DFT results

According to PBE+U, Mn4Sm3SrO12 [#6] has an E_form of -2.87 eV/atom.
At the WC level, Al3Cu3Ir2 [#12] (remark: doubtful: it includes the strain energy of another functional's geometry) shows an E_form of -0.41 eV/atom.
According to DFT-PBE, CuCo [#187] (remark: doubtful: it includes the strain energy of another functional's geometry) has an E_form of 0.16 eV/atom.
According to DFT-PBE, SrBaSi4 [#164] has an E_form of -0.37 eV/atom.
According to DFT-PBEsol, MoSi2-type AlCr2 has an E_form of -0.12 eV/atom. Experimentally, it has a formation enthalpy of -32.7 kJ/mol (C11).
According to r2SCAN+rVV10, Sb4SeTe5 [#8] (remark: doubtful: it includes the strain energy of another functional's geometry) has an E_form of -0.11 eV/atom.
At the DFT-r2SCAN level, Nb2TaAsO10 [#6] shows an E_form of -2.45 eV/atom.
At the PW91 level, Y2AsPO8 [#119] (remark: doubtful: it includes the strain energy of another functional's geometry) shows an E_form of -2.71 eV/atom.
According to WC, RhFeGe [#189] (remark: doubtful: it includes the strain energy of another functional's geometry) has an E_form of -0.18 eV/atom.
According to MACE-MPA-0+D3(BJ) (machine-learned potential), indium monotelluride [#160] has an E_form of -0.27 eV/atom. In experiments on InTe (I4/mcm), the formation enthalpy is -17.2 kcal/mol (298 K).
According to PBE+D3(BJ), Sn2NbHfTe8 [#8] has an E_form of -0.34 eV/atom.
According to PET-OMat-S+D3(BJ) (machine-learned potential), Zn5Se2Te3 [#119] has an E_form of -0.48 eV/atom.
According to SCAN, HfSSe [#164] (remark: doubtful: it includes the strain energy of another functional's geometry) has an E_form of -1.62 eV/atom.
At the DFT-PBEsol level, Hf4CN3 [#12] (42% unlike-species pairs, C2/m ordering) shows an E_form of -1.79 eV/atom.
At the DFT (LDA) level, B2 MoW [#221] shows an E_form of -0.01 eV/atom.
At the DFT-PBEsol level, Sn2CaBaO6 [#123] (remark: doubtful: it includes the strain energy of another functional's geometry) shows an E_form of -2.24 eV/atom.
According to rev-vdW-DF2, MoTiTa2S8 [#25] has an E_form of -1.15 eV/atom.
According to SevenNet-l3i5 (machine-learned potential), PtSr2TeO6 [#87] has an E_form of -1.63 eV/atom.
At the PET-OMat-S (machine-learned potential) level, Mg3Se2Te [#156] shows an E_form of -1.11 eV/atom.
According to DFT-PBE, OsK2H5Br [#107] (remark: not the ground state) has an E_form of -0.21 eV/atom.
According to PW91, Zn4CdMgO6 [#146] (remark: doubtful: it includes the strain energy of another functional's geometry) has an E_form of -1.57 eV/atom.
At the DFT-r2SCAN level, AlGa2InTe4 [#156] (remark: doubtful: it includes the strain energy of another functional's geometry) shows an E_form of -0.44 eV/atom.
According to r2SCAN+D3(BJ), Ga6Se5S [#8] has an E_form of -0.70 eV/atom.
According to DFT-PBEsol, AlGaAs2 [#10] has an E_form of -0.17 eV/atom.